Q: What does DFT-PBEsol give for ZrCoNi5Si6 [Cmm2]?
A: The average nearest-neighbor distance around Ni (CN = 10) is 2.428 Å.

Q: What does rev-vdW-DF2 give for Rh substituting for Pt in PtS [P42/mmc] (1 in 16) (remark: doubtful: it includes the strain energy of another functional's geometry)?
A: The energy of substitution is 0.52 eV.

Q: What does HISS give for a (11-20)-oriented surface of BaCdOS [P6_3mc] (film 8.3 angstroms in thickness)?
A: The EA is 1.92 eV.

Task: estimate the DFT-r2SCAN result for Pt-site Cr (Cr_Pt) (next to 5 Se and 1 Te) in Pt2Se3Te [C2/m] (1-in-12 replacement).
Answer: DOS within ~0.4 eV of E_F 0.193 states/eV per atom, degree of spin polarisation around E_F 2.24 %, net spin magnetic moment per cell 2.945 μB and max. atomic spin moment m_s 3.005 μB

Task: estimate the MACE-MPA-0 (machine-learned potential) result for the (110) surface of Cu2AlTeSe2 [Cmc21] (11.9 Å film).
Answer: surface energy 0.30 J/m²

Task: estimate the DFT-PBEsol result for ScGaAl2N4 [Pm].
Answer: θ_D^el 659.0 K

Q: What does DFT-PBEsol give for a (100)-oriented surface of alpha-WB (film 6.2 angstroms in thickness)?
A: The DOS within ~0.2 eV of E_F is 0.547 states/eV per atom.

Q: What does DFT-r2SCAN give for Al3N2As [P3m1]?
A: The DOS within ~0.4 eV of E_F is 0.094 states/eV per atom.